DFT results

| formula | symmetry | system | theory | remark | result |
|---|---|---|---|---|---|
| Ca2YCu2Si2S | P21/m | - | r2SCAN meta-GGA | - | ρ(300 K) for 8 nm × 8 nm wire (r2SCAN, SOC-corrected where applicable) 44.4 uOhm cm; electron transport relaxation time τ_tr at room temperature (Drude model, r2SCAN, incl. any SOC correction) 9.7 fs; ρ_ph(77 K) from Ziman's formula (r2SCAN, with any SOC correction) 6.78 uOhm cm; r2SCAN plasma energy including any spin-orbit correction 3.22 eV; phonon-limited TCR at room temperature (r2SCAN, including any SOC correction) 0.375 % per K; resistivity anisotropy ρ_max/ρ_min 25.40 |
| AgPd2Zn | #139 | spin-orbit: if heavy | r2SCAN meta-GGA | relaxed again into space group Fm-3m | ρ(300 K) for 8 nm × 8 nm wire (r2SCAN, SOC-corrected where applicable) 25.9 uOhm cm |
| NbGa2Al | I4/mmm | - | r2SCAN meta-GGA | - | ρ(300 K) for 8 nm × 8 nm wire (r2SCAN, SOC-corrected where applicable) 34.3 uOhm cm; electron transport relaxation time τ_tr at room temperature (Drude model, r2SCAN, incl. any SOC correction) 43.7 fs; ρ_ph(77 K) from Ziman's formula (r2SCAN, with any SOC correction) 3.50 uOhm cm; r2SCAN plasma energy including any spin-orbit correction 1.90 eV; phonon-limited TCR at room temperature (r2SCAN, including any SOC correction) 0.385 % per K; resistivity anisotropy ρ_max/ρ_min (r2SCAN, with any spin-orbit correction) 4.12 |
| B6Nb5Ni2Tc | #8 | spin-orbit: if heavy | r2SCAN meta-GGA | - | ρ(300 K) for 8 nm × 8 nm wire (r2SCAN, SOC-corrected where applicable) 46.4 uOhm cm |
| N3Y2Zr2 | #12 | - | r2SCAN meta-GGA | - | ρ(300 K) for 8 nm × 8 nm wire (r2SCAN, SOC-corrected where applicable) 68.4 uOhm cm; electron transport relaxation time τ_tr at room temperature (Drude model, r2SCAN, incl. any SOC correction) 12.5 fs; ρ_ph(77 K) from Ziman's formula (r2SCAN, with any SOC correction) 4.55 uOhm cm; r2SCAN plasma energy including any spin-orbit correction 2.72 eV; phonon-limited TCR at room temperature (r2SCAN, including any SOC correction) 0.427 % per K; resistivity anisotropy ρ_max/ρ_min 1.54 |
| Ge3Zr5 | #193 | spin-orbit: if heavy | r2SCAN meta-GGA | - | ρ(300 K) for 8 nm × 8 nm wire (r2SCAN, SOC-corrected where applicable) 34.7 uOhm cm |
| NiGa | P6/mmm | spin-orbit: if heavy | r2SCAN meta-GGA | - | ρ(300 K) for 8 nm × 8 nm wire (r2SCAN, SOC-corrected where applicable) 6.5 uOhm cm |
| D88 Si3Zr5 | - | - | r2SCAN meta-GGA | - | ρ(300 K) for 8 nm × 8 nm wire (r2SCAN, SOC-corrected where applicable) 34.0 uOhm cm; electron transport relaxation time τ_tr at room temperature (Drude model, r2SCAN, incl. any SOC correction) 16.2 fs; ρ_ph(77 K) from Ziman's formula (r2SCAN, with any SOC correction) 5.12 uOhm cm; r2SCAN plasma energy including any spin-orbit correction 2.80 eV; temperature coefficient of the phonon-limited resistivity at room temperature 0.374 % per K; resistivity anisotropy ρ_max/ρ_min (r2SCAN, with any spin-orbit correction) 2.03 |
| alpha-ZrSi | Pnma | - | r2SCAN meta-GGA | - | ρ(300 K) for 8 nm × 8 nm wire (r2SCAN, SOC-corrected where applicable) 54.4 uOhm cm; electron transport relaxation time τ_tr at room temperature (Drude model, r2SCAN, incl. any SOC correction) 30.6 fs; ρ_ph(77 K) from Ziman's formula (r2SCAN, with any SOC correction) 1.94 uOhm cm; r2SCAN plasma energy including any spin-orbit correction 2.85 eV; phonon-limited TCR at room temperature (r2SCAN, including any SOC correction) 0.402 % per K; resistivity anisotropy ρ_max/ρ_min 1.07 |
| B5BeZr3 | #155 | spin-orbit: if heavy | r2SCAN meta-GGA | - | ρ(300 K) for 8 nm × 8 nm wire (r2SCAN, SOC-corrected where applicable) 22.4 uOhm cm |
| Be4Cu3GaNi2 | #123 | spin-orbit: if heavy | r2SCAN meta-GGA | - | ρ(300 K) for 8 nm × 8 nm wire (r2SCAN, SOC-corrected where applicable) 13.8 uOhm cm |
| Be5Si3Ti4 | #10 | spin-orbit: if heavy | r2SCAN meta-GGA | - | ρ(300 K) for 8 nm × 8 nm wire (r2SCAN, SOC-corrected where applicable) 29.8 uOhm cm |
| LaO8Sr7 | #225 | spin-orbit: if heavy | r2SCAN meta-GGA | - | ρ(300 K) for 8 nm × 8 nm wire (r2SCAN, SOC-corrected where applicable) 76.4 uOhm cm |
| N2ScZr | #141 | spin-orbit: if heavy | r2SCAN meta-GGA | - | ρ(300 K) for 8 nm × 8 nm wire (r2SCAN, SOC-corrected where applicable) 21.5 uOhm cm |
| Ru2Si | #139 | spin-orbit: if heavy | r2SCAN meta-GGA | - | ρ(300 K) for 8 nm × 8 nm wire (r2SCAN, SOC-corrected where applicable) 28.2 uOhm cm |
| Sc2ZrN2 | Immm | - | r2SCAN meta-GGA | - | ρ(300 K) for 8 nm × 8 nm wire (r2SCAN, SOC-corrected where applicable) 28.5 uOhm cm; τ_Drude(300 K) 10.6 fs; ρ_ph(77 K) from Ziman's formula (r2SCAN, with any SOC correction) 2.05 uOhm cm; Drude plasma frequency calculated with r2SCAN 4.09 eV; phonon-limited TCR at room temperature (r2SCAN, including any SOC correction) 0.447 % per K; resistivity anisotropy ρ_max/ρ_min (r2SCAN, with any spin-orbit correction) 3.77 |
| TiSi2-type titanium digermanide | - | - | r2SCAN meta-GGA | - | ρ(300 K) for 8 nm × 8 nm wire (r2SCAN, SOC-corrected where applicable) 28.3 uOhm cm; electron transport relaxation time τ_tr at room temperature (Drude model, r2SCAN, incl. any SOC correction) 13.8 fs; ρ_ph(77 K) from Ziman's formula (r2SCAN, with any SOC correction) 1.75 uOhm cm; r2SCAN plasma energy including any spin-orbit correction 5.02 eV; phonon-limited TCR at room temperature (r2SCAN, including any SOC correction) 0.378 % per K; resistivity anisotropy ρ_max/ρ_min (r2SCAN, with any spin-orbit correction) 1.20 |
| Cu2NiZn | #123 | spin-orbit: if heavy | r2SCAN meta-GGA | - | ρ(300 K) for 8 nm × 8 nm wire (r2SCAN, SOC-corrected where applicable) 15.2 uOhm cm |
| Li2Pd3 | P63/mmc | spin-orbit: if heavy | r2SCAN meta-GGA | - | ρ(300 K) for 8 nm × 8 nm wire (r2SCAN, SOC-corrected where applicable) 7.8 uOhm cm |
| NbGa3 | I4/mmm | spin-orbit: if heavy | r2SCAN meta-GGA | - | ρ(300 K) for 8 nm × 8 nm wire (r2SCAN, SOC-corrected where applicable) 65.0 uOhm cm |
| BSc2SeSi | #160 | spin-orbit: if heavy | r2SCAN meta-GGA | - | ρ(300 K) for 8 nm × 8 nm wire (r2SCAN, SOC-corrected where applicable) 24.4 uOhm cm |
| ZrNb2Be2Ge2 | Immm | spin-orbit: if heavy | r2SCAN meta-GGA | - | ρ(300 K) for 8 nm × 8 nm wire (r2SCAN, SOC-corrected where applicable) 58.2 uOhm cm |
| B2N2ScTi2 | #166 | spin-orbit: if heavy | r2SCAN meta-GGA | - | ρ(300 K) for 8 nm × 8 nm wire (r2SCAN, SOC-corrected where applicable) 26.6 uOhm cm |
| LiMgN6Ti4 | #47 | spin-orbit: if heavy | r2SCAN meta-GGA | - | ρ(300 K) for 8 nm × 8 nm wire (r2SCAN, SOC-corrected where applicable) 50.2 uOhm cm |